| Compound | Symmetry | System | Functional | Remark | Result |
|---|---|---|---|---|---|
| Hg2Cd4S3Se3 | P3m1, No. 156 | P = 3 GPa | HSE06 | - | relative volume variation -4.792 % |
| Bi2Te2ICl | P3m1, No. 156 | - | rev-vdW-DF2 | - | enthalpy of formation -0.58 eV/atom |
| CaRhCoP2 | I-4m2, No. 119 | - | PBEsol | - | electronic density of states near the Fermi level (within about 0.2 eV) 0.630 states/eV per atom; spin polarization around the Fermi energy 12.15 %; maximum site-projected spin moment 0.441 Bohr magnetons |
| CrCu3 | Pmmn, No. 59 | in the CrRh3 lattice | TM | - | electronic density of states near the Fermi level (within about 0.2 eV) 0.630 states/eV per atom; spin polarization around the Fermi energy 19.74 %; maximum site-projected spin moment 3.355 Bohr magnetons |
| ordered InAs0.5P0.5 | Cm, No. 8 | - | r²SCAN | - | total-energy difference E − E(ordered Cm) 1.124 meV atom⁻¹ |
| Mn6CoAl | P4/mmm, No. 123 | - | PBEsol | doubtful | mass density 7.801 g/cm³; mean distance to the closest neighbouring atom 2.449 Å; lattice constant a 3.551 Å; unit cell dimension c 7.016 Å; average distance from the Mn site to its first coordination shell 2.622 Å |
| ordered Si0.5Ge0.5O2 | I-4, No. 82 | - | HSE06 | - | elastic tensor component C33 71.21 GPa; elastic tensor component C44 23.15 GPa; polycrystalline longitudinal sound velocity 4.615 km s⁻¹; polycrystalline shear wave velocity 3.012 km s⁻¹; Debye temperature from elastic constants 391.6 K |
| Sc2Rh6B | Fm-3m, No. 225 | - | PBEsol | - | electronic density of states near the Fermi level (within about 0.2 eV) 0.607 states/eV per atom |